First-principles data

GaBP2 in R3m, -0.8% biaxial strain in the (0001) plane; PET-OMat-S (machine-learned potential); V/N: 15.9 Å³/atom
NdCd intermetallic in Pm-3m, +1% biaxial strain in the (110) plane; DFT (PBE); D(E) averaged from about 0.2 eV below to about 0.2 eV above EF: 1.793 states/eV per atom; average band velocity magnitude at EF: 2.217 10⁵ m/s; spin polarization P close to the Fermi level: 68.37 %; largest atomic spin magnetic moment: 3.797 μB
ordered PbZr0.5Ti0.5O3 in Pmm2, +1% biaxial strain in the (100) plane, other dimensions held; r2SCAN meta-GGA; theoretical minimum direct band gap: 2.685 eV
aluminium niobate (AlNbO4) in Imm2, +3% biaxial strain in the (001) plane, other dimensions held; DFT-LDA (remark: doubtful); electron effective mass: 3.28 m0